am-InGaZnO$_{4}$, O atom (neighbours Ga at 1.87 Å (which has 4 O), Zn at 1.89 Å (4 O), Zn at 1.96 Å (4 O); 2.54 Å from the defect) at an O vacancy (charge 0; the missing O was bonded to 1 In and 3 Zn; nearest metals In at 1.6 Å, Zn at 1.8 Å, Zn at 2.2 Å, Zn at 2.6 Å and In at 3.2 Å)
functional: HSE06 on r2SCAN geometries
remark: such values missed their lab check; a learned potential made the glass
¹⁷O QCC (C_Q): -4.47 MHz
quadrupolar asymmetry parameter η$_{Q}$: 0.74